Calculated properties

compound & symmetry & case & method & remark & result \\
\hline
silicon (Si) & - & sodium in an interstitial position, lowest-energy configuration for each charge state & DD-r2SCAN & - & principal value of the isotropic elastic dipole tensor, P, for q = +1 and E$_{F}$ = E$_{VBM}$ (positive = expansive) 9.0 eV \\
zinc-blende SiGe & F-43m & interstitial K, an ordered alloy, in the lowest form on its migration path & DFT (r2SCAN) & a rival form or path lies close; not checked against measurements & principal value of the isotropic elastic dipole tensor, P, for q = +1 and E$_{F}$ = E$_{VBM}$ (positive = expansive) 15.7 eV \\
B2 NiAl & Pm-3m & vanadium (V, which isn't a vacancy) on Al's site & DFT (PBEsol) & not checked against measurements & principal value of the isotropic elastic dipole tensor, P (positive = expansive) 0.7 eV \\
CsCl-type ruthenium aluminide & - & chromium substitutional on aluminum & DFT (PBEsol) & not checked against measurements & principal value of the isotropic elastic dipole tensor, P (positive = expansive) -2.2 eV \\